formula, space group, case, functional, remark, result, experiment
La3YO, Pm-3m, on the lattice of La3InO, DFT-r2SCAN, doubtful, density of states within about 0.2 eV of the Fermi level 0.751 states/eV per atom, -
8H-ZnS, -, at 3 GPa, DFT (LDA), -, calculated smallest direct gap 2.613 eV, "ZnS (8H, P63mc) at ambient pressure: band gap = 3.83 eV"
NbPt2, Immm, -1.6% biaxial strain in the (001) plane, PET-MAD-S 1.6 (machine-learned potential), -, "energy relative to the unstrained cell 9.466 meV/atom; mean in-plane stress, positive in tension -6.141 GPa", -
Sr2TiGeO6, Fm-3m, -, OFR2, -, energy of formation -2.8 eV/atom, -